When the (111) face of Cu3Au-type Ag₃Au (9.6 Å film) is calculated with PBE, the mean nearest-neighbor separation is 2.911 Å, the slab thickness between the outermost nuclei is 7.149 Å and the shortest interatomic contact is 2.905 Å. When the (010) face of Al₂ZrSrGe₂ (space group Imm2) (8.5 Å film) is calculated with PBE, the mean nearest-neighbor separation is 2.647 Å, the slab thickness between the outermost nuclei is 7.075 Å and the shortest interatomic contact is 2.410 Å. When the (112̄0) face of AlGaO₃ (space group R3c) (7.4 Å film) is calculated with PBE, the mean nearest-neighbor separation is 1.857 Å, the slab thickness between the outermost nuclei is 6.939 Å and the shortest interatomic contact is 1.768 Å. We ran PBEsol on the (11-20) surface of AlNb2 (space group P63/mmc) (9.3 Å film) and found that its mean nearest-neighbor separation is 2.688 Å, its slab thickness between the outermost nuclei is 7.629 Å and its shortest interatomic contact is 2.625 Å. We ran PBE on the (100) face of ZnSrPF (space group P4/nmm) (6.1 Å film) and found that its mean nearest-neighbor separation is 2.388 Å, its slab thickness between the outermost nuclei is 4.338 Å and its shortest interatomic contact is 2.312 Å. We ran PBEsol on the (001) surface of rock-salt ScN (space group Fm-3m) (6.7 Å film) and found that its mean nearest-neighbor separation is 2.178 Å, its slab thickness between the outermost nuclei is 4.372 Å and its shortest interatomic contact is 2.171 Å. When a freestanding sheet of SbAsI₆ (space group R3) (2 layers) is calculated with r2SCAN+D3(BJ), the mean nearest-neighbor separation is 2.857 Å, the distance between the outermost atomic planes is 10.32 Å and the mean spacing of neighbouring layers is 6.868 Å. We ran PBE on the (111) face of antifluorite Ir₂P (9.7 Å film) and found that its mean nearest-neighbor separation is 2.397 Å, its slab thickness between the outermost nuclei is 7.870 Å and its shortest interatomic contact is 2.390 Å. We ran PBE on the (110) face of AlZnPdSc (space group F4̄3m) (9.0 Å film) and found that its mean nearest-neighbor separation is 2.674 Å, its slab thickness between the outermost nuclei is 7.745 Å and its shortest interatomic contact is 2.646 Å. When the (100) face of FeB-type HfSi (3.4 Å film) is calculated with PBEsol, the mean nearest-neighbor separation is 2.525 Å, the slab thickness between the outermost nuclei is 1.925 Å and the shortest interatomic contact is 2.459 Å. We ran PBE on the (010) face of TiO₂ (space group Pnma) (5.7 Å film) and found that its mean nearest-neighbor separation is 1.819 Å, its slab thickness between the outermost nuclei is 5.023 Å and its shortest interatomic contact is 1.812 Å. When the (112̄0) face of Al₂O₃ (space group R3m) (7.5 Å film) is calculated with r²SCAN, the mean nearest-neighbor separation is 1.788 Å, the slab thickness between the outermost nuclei is 7.185 Å and the shortest interatomic contact is 1.698 Å.